First-principles data

| Formula | Method | Remark | VBO (film relative to the substrate) [eV] | CBO (film relative to the substrate) [eV] | measured |
|---|---|---|---|---|---|
| hexagonal MoSe$_{2}$(0001)/hexagonal WSe$_{2}$(0001) interface, fit 2 | r²SCAN+rVV10 with HSE06 band edges | - | -0.235 | -0.250 | the interface of WSe2 with MoSe2: valence band offset = 0.3 eV (in size, atomically thin van der Waals heterostructure, submicrometer ARPES) |
| cubic C(111)/rhombohedral NaRhO$_{2}$(10$\bar{1}$4) interface | r²SCAN+rVV10 with HSE06 band edges | - | -0.849 | 1.21 | - |
| rhombohedral RbSmS$_{2}$(10$\bar{1}$4)/hexagonal LaBr$_{3}$(10$\bar{1}$0) interface | r²SCAN+rVV10 with HSE06 band edges | 4f levels left out | 1.13 | -0.183 | - |
| orthorhombic Ca$_{3}$SiO(100)/cubic CaF$_{2}$(110) interface | r²SCAN+rVV10 with HSE06 band edges | - | 7.71 | -1.23 | - |
| cubic ZnSe(110)/tetragonal CdZnTe$_{2}$(100) [zincblende (110)] interface | r²SCAN+rVV10 with HSE06 band edges | - | -0.864 | -0.0518 | - |
| tetragonal HfSiO$_{4}$(101)/cubic MgSe$_{2}$(110) interface | r²SCAN+rVV10 with HSE06 band edges | - | -3.98 | 0.640 | - |
| tetragonal BaHI(001)/monoclinic Ta$_{2}$O$_{5}$(110) interface | r²SCAN+rVV10 with HSE06 band edges | - | 0.743 | -0.451 | - |
| cubic MgS(100)/hexagonal Li$_{3}$P(0001) interface | r²SCAN+rVV10 with HSE06 band edges | - | -1.53 | 1.02 | - |
| cubic CaO(100)/trigonal La$_{2}$O$_{2}$Se(0001) interface | r²SCAN+rVV10 with HSE06 band edges | - | -1.29 | 0.760 | - |
| cubic PbSe(100)/cubic NaBr(100) interface | r²SCAN+rVV10 with HSE06 band edges | - | 2.94 | -2.09 | - |
| monoclinic Al$_{2}$Ge$_{2}$O$_{7}$(110)/cubic InP(110) interface | r²SCAN+rVV10 with HSE06 band edges | - | -2.93 | 1.35 | - |
| cubic AgCl(100)/tetragonal Sr$_{2}$TiO$_{4}$(001) interface, fit 2 | r²SCAN+rVV10 with HSE06 band edges | - | 0.0544 | -1.12 | - |
| orthorhombic ZnCl$_{2}$(010)/cubic InP(110) interface | r²SCAN+rVV10 with HSE06 band edges | - | -2.44 | 1.74 | - |
| tetragonal Cu$_{2}$ZnGeTe$_{4}$(001)/cubic InAs(100) interface | r²SCAN+rVV10 with HSE06 band edges | - | 0.329 | 0.428 | - |
| P-3m1 CaMg2As2(0001) on P-3m1 CaCd2As2(0001), fit 2 | r²SCAN+rVV10 with HSE06 band edges | - | -0.642 | 0.296 | - |
| rhombohedral Sb$_{2}$Te$_{3}$(0001)/orthorhombic MgSiN$_{2}$(010) interface | r²SCAN+rVV10 with HSE06 band edges | - | 1.54 | -3.84 | - |
| rhombohedral CdCN$_{2}$(11$\bar{2}$0)/orthorhombic Ag$_{3}$PS$_{4}$(100) interface | r²SCAN+rVV10 with HSE06 band edges | - | 0.421 | 1.72 | - |
| cubic GaSb(111)B/rhombohedral ZnGeO$_{3}$(0001) interface, fit 2 | r²SCAN+rVV10 with HSE06 band edges | - | 3.79 | -0.0600 | - |
| cubic LuNiSb(110)/tetragonal ZnF$_{2}$(110) interface | r²SCAN+rVV10 with HSE06 band edges | - | 5.18 | -0.629 | - |
| cubic PbSe(111)/GaSe(0001) [P6$_{3}$/mmc] interface | r²SCAN+rVV10 with HSE06 band edges | - | 1.43 | -0.0528 | - |
| monoclinic Nb$_{2}$O$_{5}$(111)/hexagonal CdS(11$\bar{2}$0) interface | r²SCAN+rVV10 with HSE06 band edges | - | -1.43 | 0.485 | - |
| R-3m KDyS2(10-14) on Pm-3m SrTiO3(110) | r²SCAN+rVV10 with HSE06 band edges | 4f levels left out | 1.97 | 1.80 | - |
| trigonal Te(10$\bar{1}$0)/monoclinic As$_{2}$S$_{3}$(010) interface | r²SCAN+rVV10 with HSE06 band edges | - | 1.62 | -0.673 | - |
| orthorhombic Sr$_{2}$In$_{2}$O$_{5}$(100)/tetragonal AlInP$_{2}$(100) [zincblende (110)] interface | r²SCAN+rVV10 with HSE06 band edges | - | -1.50 | -1.39 | - |
| C2/c Ta2O5(100) on Fd-3m MgAl2O4(111) | r²SCAN+rVV10 with HSE06 band edges | - | -1.02 | -3.61 | - |
| cubic GeTe(111)/monoclinic Ba$_{2}$Bi$_{2}$O$_{5}$(10$\bar{1}$) interface | r²SCAN+rVV10 with HSE06 band edges | - | 2.39 | -0.0612 | - |
| tetragonal Ca$_{4}$Bi$_{2}$O(001)/SiO$_{2}$(001) [I$\bar{4}$2d] interface | r²SCAN+rVV10 with HSE06 band edges | - | 5.18 | -1.73 | - |
| cubic Mg$_{2}$Si(111)/tetragonal BaO$_{2}$(001) interface | r²SCAN+rVV10 with HSE06 band edges | - | 3.20 | -0.118 | - |
| Fd-3m C(111) on P42/mnm MgF2(110) | r²SCAN+rVV10 with HSE06 band edges | - | 4.02 | -0.306 | - |
| F-43m YPtSb(110) on P21/m TiS3(10-1) | r²SCAN+rVV10 with HSE06 band edges | - | 0.975 | 0.531 | - |
| cubic K$_{3}$AuO(110)/tetragonal CuGaS$_{2}$(110) interface | r²SCAN+rVV10 with HSE06 band edges | - | 0.780 | 0.00364 | - |
| orthorhombic PbZrO$_{3}$(100)/orthorhombic Ag$_{2}$SeO$_{4}$(011) interface | r²SCAN+rVV10 with HSE06 band edges | - | 0.830 | 2.33 | - |